Computed values

Ta4Ag2O11 [No. 167] by TASK => theoretical excess of the least direct gap over the band gap in TASK 0.03 eV
η-Mo3Fe3N [Fd-3m] by DFT-r2SCAN => largest atomic moment 2.81 μB, magnetisation 1.13 T, size of the spin polarisation at Fermi level 1 %, lead of parallel spins over the best other order 119 meV per magnetic atom